Q: What does DFT-PBEsol give for KRbCl4F2 (P4/mmm)?
A: The excess enthalpy over a mechanical mixture of P4/mmm RbCl₂F and P4/mmm KCl₂F is 4.241 meV atom⁻¹.

Task: estimate the rSCAN result for K3RbCl8F4 (I4/mmm) (remark: doubtful: it includes the strain energy of another functional's geometry).
Answer: excess enthalpy over a mechanical mixture of P4/mmm RbCl₂F and P4/mmm KCl₂F 0.813 meV atom⁻¹